Calculated properties

Compound  Space group  Case  Theory  Remark  Tensile surface stress averaged over directions [N/m]
Ti6ON2  P-31m  (0001) surface, ending in 3 Ti over ON2  r2SCAN  -  0.5
Gd2Cu2Cd  P4/mbm  (100) surface, ending in Gd over Cu  r2SCAN  -  1.0
rock-salt stannous telluride (110)  Fm-3m  terminated by half a layer of SnTe, with SnTe beneath  r²SCAN+rVV10  -  0.0
Mn$_{2}$Au$_{5}$ (112)  C2/m  Mn$_{2}$Au$_{5}$-terminated, with Mn$_{2}$Au$_{5}$ beneath  r2SCAN  -  2.6
ZnPt$_{3}$O$_{6}$ (110)  Cmmm  terminated by half a layer of ZnPt, with 2 O beneath  r2SCAN  -  -1.6
ullmannite-type PdSbS (210)  P2$_{1}$3  terminated by S (out of Sb$_{2}$S$_{2}$), with half a layer of Pd, Sb$_{2}$S (out of Sb$_{2}$S$_{2}$) and Pd beneath  r2SCAN  -  0.9
Eu$_{2}$SiN$_{3}$ (001)  Cmce  N-terminated, with Eu beneath  r2SCAN  -  1.7
SrLaPd$_{4}$ (100)  F-43m  terminated by half a layer of La, with 2 Pd beneath  r2SCAN  -  1.1
barium monoselenide (111)  Pm-3m  terminated by half a layer of Se, with Ba beneath  r²SCAN+rVV10  -  0.6
AlB2-type tantalum diboride (10-11)  -  B-terminated, with Ta beneath  r2SCAN  -  5.6
Rb3AuPb4  Pmmn  (110) surface, ending in half a plane of Rb over Rb and Pb  r2SCAN  -  0.1
ramsdellite titanium(IV) oxide (101)  Pnma  O-terminated, with TiO beneath  r2SCAN  -  -0.4
K$_{2}$Cu$_{3}$(SeO$_{3}$)$_{4}$ (010)  P-1  K-terminated, with O beneath  r2SCAN  -  0.1
Mo3N2  R-3m  (01-12) surface, ending in N over Mo  r2SCAN  -  3.4
BaLa$_{2}$ZnS$_{5}$ (102)  I4/mcm  La-terminated, with S beneath  r2SCAN  -  0.3
Ba$_{6}$ZnAl (101)  I4/mmm  terminated by half a layer of Zn, with Ba beneath  r2SCAN  -  0.4
NaPrTiO4  P4/nmm  (001) surface, ending in Na over O  r2SCAN  4f levels left out  0.5
calcium hexaluminate (10-12)  P6$_{3}$/mmc  terminated by half a layer of Al, with AlO beneath  r2SCAN  -  -1.0
Sc$_{5}$S$_{6}$ (131)  C2/m  Sc$_{5}$S$_{6}$-terminated, with Sc$_{5}$S$_{6}$ beneath  r2SCAN  -  1.4
Y$_{2}$Al (001)  Pnma  Y-terminated, with Al beneath  r2SCAN  -  0.6
Cs2KCoF6  Immm  (110) surface, ending in half a plane of Cs over F  r²SCAN+U  -  0.1
La2Y2Sn2O  I4/mmm  (103) surface, ending in half a plane of Y over La  r2SCAN  -  0.4
VFe$_{2}$B$_{4}$ (112)  Immm  B-terminated, with FeB beneath  r2SCAN  -  4.3
SrAu$_{2}$SnS$_{4}$ (010)  I222  AuS$_{2}$-terminated, with SrSn beneath  r²SCAN+rVV10  -  1.5